Calculated properties

crystal & symmetry & theory & result \\
\hline
NaUCl₄ & No. 12 & r2SCAN+rVV10 & intralayer hole effective mass 6.8 mₑ; valence band DOS mass 11 mₑ; valence band effective density of states Nv at 300 K 8.8e+20 cm⁻³; VB1–VB2 splitting in the spin channel of the VBM 0.00 eV \\
PbNp₂Br₈ & No. 12 & r2SCAN+rVV10 & intralayer hole effective mass 5.6 mₑ; valence band DOS mass 9.0 mₑ; valence band effective density of states Nv at 300 K 6.8e+20 cm⁻³; VB1–VB2 splitting in the spin channel of the VBM 0.00 eV; depth of the opposite-spin valence-band top below the VBM 1.02 eV \\